AsH3 adsorbed on bare Pt(111), coverage 0.94 per nm², intact; rev-vdW-DF2 (remark: at best metastable, as a reacted form is lower in r2SCAN+rVV10); shortest bond from adsorbate As to surface Pt: 2.36 Å